Calculated properties

Q: What does r2SCAN give for Ni3In2Bi2 (C2/m, monoclinic)?
A: The minimum first-shell coordination distance d_min of Bi is 2.622 Å and the longest center-to-vertex distance in the Bi coordination polyhedron is 2.940 Å.

Task: estimate the rev-vdW-DF2 result for MnBiTe3 (C2/m, monoclinic).
Answer: minimum first-shell coordination distance d_min of Bi 3.072 Å and longest center-to-vertex distance in the Bi coordination polyhedron 3.106 Å

Task: estimate the r2SCAN result for rhombohedral BiAlO3 (-2.25% biaxial strain in the (0001) plane) (remark: doubtful).
Answer: minimum first-shell coordination distance d_min of Bi 2.316 Å and longest center-to-vertex distance in the Bi coordination polyhedron 2.484 Å

Task: estimate the PBE result for BiSbS3 (C2, monoclinic).
Answer: minimum first-shell coordination distance d_min of Bi 2.616 Å and longest center-to-vertex distance in the Bi coordination polyhedron 2.643 Å

Task: estimate the PBE result for Na2Bi2SO3 (Imm2) (at 2 GPa) (remark: doubtful).
Answer: minimum first-shell coordination distance d_min of Bi 2.245 Å

Task: estimate the LDA result for Cr2AlBi (P2_1, monoclinic).
Answer: minimum first-shell coordination distance d_min of Bi 2.581 Å and longest center-to-vertex distance in the Bi coordination polyhedron 3.209 Å